Calculations on mullite-type Al2Fe2Bi2O9 with r2SCAN+U yield an electron DOS effective mass of 26 m₀, an effective density of states for electrons at T = 300 K of 3.3e+21 per cm³, a separation between the lowest conduction band and the next one of the same spin of 0.00 eV, an effective hole mass of 3.2 m₀, a hole density-of-states effective mass of 5.3 m₀ and a 300 K effective density of valence-band states N_V of 3e+20 per cm³.
With r2SCAN+U, we obtain for SrMgMnP2O8 [P-1] an electron DOS effective mass of 0.49 m₀, an effective density of states for electrons at T = 300 K of 8.6e+18 per cm³, a separation between the lowest conduction band and the next one of the same spin of 0.70 eV, a hole density-of-states effective mass of 17 m₀, a 300 K effective density of valence-band states N_V of 1.7e+21 per cm³ and an energy separation to the next valence band of the same spin of 0.05 eV.
With r²SCAN, we obtain for AgSbF6 [Fm-3m] an electron DOS effective mass of 0.59 m₀, an effective density of states for electrons at T = 300 K of 1.1e+19 per cm³, a splitting between the lowest and second-lowest conduction bands of 4.54 eV, an effective hole mass of 3.6 m₀, a hole density-of-states effective mass of 15 m₀ and a 300 K effective density of valence-band states N_V of 1.4e+21 per cm³.
Calculations on C12H10Li2O6 [C2/c] with r2SCAN+rVV10 yield an electron DOS effective mass of 2.5 m₀, an effective density of states for electrons at T = 300 K of 1e+20 per cm³, a splitting between the lowest and second-lowest conduction bands of 0.13 eV, an effective hole mass of 2.8 m₀, a hole density-of-states effective mass of 3.4 m₀ and a 300 K effective density of valence-band states N_V of 1.6e+20 per cm³.